compound, space group, system, functional, result
orthorhombic ZrTiSiGe, "Pmm2, #25", under uniaxial strain of +3% in the [100] direction, PBEsol, longest distance from Ge to its first shell of neighbours 2.983 Å; mean transverse strain -1.085 %
orthorhombic FeCoB, "Fmmm, #69", -, revPBE, density of states within about 0.2 eV of the Fermi level 0.750 states/eV per atom; spin polarisation near the Fermi level -26.25 %; largest spin moment on one atom 1.993 μB